Computed values

HSE06 gives Sr2BaIn (No. 99) (on the lattice of Sr2BaAl) a DOS near E_F (about ±0.2 eV) of 0.539 states/eV per atom and a Fermi-surface average of v_F of 3.914 10⁵ m/s.